DFT results

Crystal & Symmetry & System & Functional & Remark & Result \\
\hline
Ir2CoZn & I-4m2 & (100) surface, 9.2 Å film & DFT-PBEsol & doubtful & electron work function 5.18 eV \\
triclinic Sb$_4$O$_7$ & P-1, #2 & - & DFT (r2SCAN) & - & CBM effective mass 0.84 m0 \\
monoclinic cadmium diarsenide & P2$_1$/c, #14 & (001) surface, slab thickness = 4.1 Å & DFT (r2SCAN) & - & CBM depth below vacuum 4.53 eV \\
rhombohedral Ba$_2$LaTaO$_6$ (barium lanthanum tantalum oxide) & R-3, #148 & point defect Y$_{\mathrm{Ta}}$, site fraction 1/4 & DFT (r2SCAN) & - & total magnetic moment per cell 2 μ_B; largest on-site spin moment 0.257 μ_B \\
InGaSe3 & P21/m & sheet, 4 layers & GAM & - & hole effective mass (harmonic mean over directions) 0.460 m0 \\
MgCdZn$_3$Te$_5$ (magnesium cadmium zinc telluride) & - & (010) thin film, ca. 9 Å thick, in the ordered crystal's own setting, outermost Te sites occupied by Se & DFT-PBEsol & - & CBM depth below vacuum 3.90 eV \\
CoPTe & Pca21 & - & GW (G0W0 from r²SCAN) & - & computed min. direct gap 1.224 eV \\
tetragonal TiPt$_6$Ga intermetallic & P4/mmm, #123 & point defect Ga$_{\mathrm{Pt}}$ (q = 0) (next to 2 Ga, 8 Pt and 2 Ti), 32-site supercell & DFT-PBEsol & - & density of states N(E) averaged over approximately E$_F$ ± 0.4 eV 0.360 states/eV per atom \\
In2GaAs2Sb & P-3m1 & (10-10) surface, 10.2 Å film & DFT-PBEsol & - & electron work function 4.05 eV \\
orthorhombic MgY$_2$ intermetallic & Cmcm, #63 & (001) surface, slab thickness = 13.5 Å & DFT-PBEsol & - & density of states N(E) averaged over approximately E$_F$ ± 0.2 eV 1.321 states/eV per atom \\
cubic NaCrF$_6$ (sodium chromium fluoride) & Fm-3m, #225 & - & r²SCAN+rVV10 & doubtful: the run may have ended in a false, metastable or unconverged electronic or spin state & density of states N(E) averaged over approximately E$_F$ ± 0.4 eV 0.516 states/eV per atom \\
rhombohedral MgSc$_2$O (magnesium scandium oxide) & R3m, #160 & - & v2-sregTM & - & density of states N(E) averaged over approximately E$_F$ ± 0.2 eV 0.779 states/eV per atom; mean Fermi velocity ⟨v$_F$⟩ 2.714 10⁵ m/s \\
simple cubic polonium & - & - & hybrid DFT (HSE06) & doubtful: the k-mesh, or the interpolation on it, may be too coarse & G$_{VRH}$ 8.38 GPa; isotropic Young's modulus in the Voigt–Reuss–Hill (VRH) scheme 23.89 GPa; elastic modulus C$_{11}$ 90.65 GPa; elastic modulus C$_{12}$ 34.30 GPa \\
tetragonal Zr$_6$C$_2$N & P4$_2$/mnm, #136 & - & BEEF-vdW & doubtful: it includes the strain energy of another functional's geometry & E$_f$ -0.82 eV per atom \\
tetragonal Zr$_6$Sn$_2$O (zirconium tin oxide) & P4/mnc, #128 & point defect Hf$_{\mathrm{Zr}}$ (13-fold site), site fraction 1/24 & BEEF-vdW & - & density of states N(E) averaged over approximately E$_F$ ± 0.4 eV 0.712 states/eV per atom \\
triclinic RbLiSnBrCl$_5$ & P1, #1 & - & hybrid DFT (HSE06) & - & E$_f$ -1.45 eV per atom \\